Calculated properties

W(110), with half a layer of O in threefold hollows (2×1), O atom (bonded to 3 W of the surface; one of 2 alike) of reacted RuO4 (split into O2Ru (on W) and 2 × O (on W)), coverage 0.88 per nm² by r²SCAN ΔSCF on r²SCAN+rVV10 geometries (remark: not checked against measurements; other products may be lower) -> O 1s BE shift (after adding the work function of the surface without adsorbates, reference: O attached to Ru in RuO4 vapor) -4.06 eV, O 1s BE shift, initial-state part (adsorbate-free surface WF added, reference: O bonded to Ru in gas-phase RuO4) -1.23 eV, electronic relaxation part of the work-function-corrected oxygen 1s XPS shift vs. O attached to Ru in RuO4 vapour (Φ of the adsorbate-free surface added) -2.83 eV
oxygen vacancy in amorphous indium–gallium oxide (In:Ga atomic ratio 1:1), realization no. 7 of the 180-atom cell by HISS + transition-state theory with r²SCAN prefactors (remark: a learned potential made the glass; not checked against measurements; corrected for the glass's own relaxation) -> log10(D [cm²/s]) (q = +2, T = 100 °C) -24.5, log10(D [cm²/s]) (q = +2, T = 200 °C) -20.0, log10(D [cm²/s]) (q = +2, T = 300 °C) -17.0, log10(D [cm²/s]) (q = +2, T = 400 °C) -15.0
beta-Ga2O3, Vac_O–Ca_Ga complex, charge 0, spin 1/2, on the O site with 3 Ga at a mean 1.91 Å and the Ga site with 6 O at a mean 2.00 Å, about C1 symmetry, nucleus: O with 3 Ga at 1.85 to 1.97 Å, 3.28 Å from the atom with the most spin by DD-PBE0 on HSE06 geometries (remark: this charge is never the stable one) -> ¹⁷O A_iso -13.8 MHz, electron–nuclear dipolar coupling constant T for ¹⁷O (A∥ = A_iso + 2T) -2.06 MHz, nuclear quadrupole coupling constant of ¹⁷O 4.78 MHz, spin density integrated over the atom's Voronoi cell 0.024 electrons
SiO2(101) (α-cristobalite, 4.9 single silanols/nm²), band of the Hf-Cl stretch of Cl bonded to Hf (one mode per cell) at the reacting site after the step Zr-O-H* + HfCl4 → Zr-O-HfCl3* + HCl (earlier: ZrCl4 binds at O-H and loses Cl as HCl, then H2O replaces the grafted group's Cl with OH, releasing HCl (three times)), 1.6 nm² surface cell by rev-vdW-DF2 (remark: not checked against measurements; the product may have lower forms; less sure, as it couples to atoms that were held) -> infrared intensity I⊥ (per cell, field perpendicular to the surface plane) 0.0 km/mol
dipolar dissociation (DD) channel e⁻ + Zn(SiCl3)Cl → Cl⁻ + [Zn(SiCl3)]⁺ + e⁻ (gas phase) by CCSD(T)//ωB97X-D3(BJ) (remark: not checked against measurements) -> thermodynamic threshold energy at 0 K 8.27 eV
MoCl5 adsorbed on the hydroxylated bixbyite In2O3 (111) surface (3.4 bridging OH nm⁻²), undissociated, 0.56 molecules/nm² by r²SCAN+rVV10 (remark: partly dissociated, with a bond stretched by over 18%; at best metastable, as a reacted form is lower in r2SCAN+rVV10; a bond of the surface opens) -> net charge of the adsorbed species by Bader partitioning -0.59 e, E_vac(after adsorption) − E_vac(before adsorption) 1.32 eV, absolute Hirshfeld spin moment of the adsorbate 1.04 μB
Co(CO)3(NO) on Si(111) terminated by one H atom per surface Si atom, undissociated, 0.87 molecules/nm² by RPBE-D3//r²SCAN+rVV10 (remark: not checked against measurements) -> adsorption energy, negative when adsorption is favourable -0.28 eV
SiH2I2 adsorbed on Ru/Si-terminated CsCl-type RuSi(110) precovered with 16.5 Ru per nm², supercell area of 0.97 nm² by optB88-vdW//rev-vdW-DF2 (remark: the same calculation in rev-vdW-DF2 missed its lab check on clean surfaces; the program warned about an electronic state; an adsorbed state may be short-lived; it may split as it lands) -> surface binding energy of the adsorbate, Eb (negative if bound) -1.56 eV
HfZrO4 in P21, Pd on Hf's site, an ordered alloy by DD-RSH-CAM -> Pd–O nearest-neighbour bond length for charge -4 2.05 Å, displacement of Pd from the lattice site in charge state -4 1.17 Å
gas-phase silylation Cu(iPr-amd) + SiH2Cl2 → Cu(SiHCl2) + HiPr-amd, HiPr-amd: N,N'-diisopropylacetamidine, iPr-amd: N,N'-diisopropylacetamidinate by transition-state theory with Eckart tunneling on r²SCAN-D4//ωB97X-D3(BJ) (remark: not checked against measurements; overstated, as the saddle lies below the reactants; the pair may be trapped as a complex) -> log10 of the high-pressure-limit rate constant (cm³ molecule⁻¹ s⁻¹) at 100 °C -9.6, log10 of the high-pressure-limit rate constant (cm³ molecule⁻¹ s⁻¹) at 200 °C -9.6, log10 of the high-pressure-limit rate constant (cm³ molecule⁻¹ s⁻¹) at 300 °C -10.1, log10 of the high-pressure-limit rate constant (cm³ molecule⁻¹ s⁻¹) at 400 °C -10.8
the gas-phase protolysis CoCl2 + HCOOH → Co(HCOO)Cl + HCl by ωB97M-V//ωB97X-D3(BJ) (remark: this method missed its lab check on activation energies; the saddle lies below the separated products) -> enthalpy of activation at 298 K relative to the separated reactants on the quartet path -22.9 kJ/mol
otherwise unpassivated Ge(001)-(2×1), reaction SnH3* → SnH2* + H* (decomposition of an adsorbed fragment; the group's H moves to a surface Ge atom that is bonded to its site, and its Sn atom bonds to a surface Ge atom that is bonded to its site) at neighbouring atoms of two dimers in one row (Ge-SnH3 and Ge-H), 2.56 nm² supercell by rev-vdW-DF2//r²SCAN+rVV10 (remark: not checked against measurements) -> reaction energy for forming the product at the most favourable site found -0.24 eV
pristine Rh(111), band of the antisymmetric deformation of CH3 bonded to C (mixed with the scissor of CH2 bonded to C and Rh; the lower in wavenumber of 2 such; one mode per cell) at the reacting site after the step ZnEt2 → ZnEt* + Et*, 1.0 nm² surface cell by r²SCAN+rVV10 (remark: the product may have lower forms) -> weight of the assigned motion in the band 48 %
ferroelectric Pca2_1 Hf0.5Zr0.5O2(001) film sandwiched between W(110) electrodes under short-circuit conditions, 8 cation planes thick, ordered alloy, bcc W strained to fit the film, abrupt single-domain model, polarization counted from cubic fluorite, with Hf in place of all the outermost cations at its top interface, polarized away from the top interface by TASK on r²SCAN+rVV10 geometries (remark: not checked against measurements) -> n-type Schottky barrier shift at the top interface with respect to the stoichiometric case -0.06 eV
cubic ScAl in #221, vacancy-assisted silicon migration, substitutional on the Al site, paired with V_Al by PBEsol on r²SCAN geometries (remark: the same calculation in r2SCAN missed its lab check; the whole cell distorts, so it may depend on the cell's size; an upper bound) -> Ea for diffusion at constant cv 2.37 eV
intermediate in the gas-phase ligand-exchange reaction TaHBr4 + BH3 → TaH2Br3 + BH2Br, singlet, with both the reactant and the product bonds by r²SCAN-D4//ωB97X-D3(BJ) (remark: not checked against measurements) -> enthalpy at 298 K with respect to the infinitely separated reactants -76.3 kJ/mol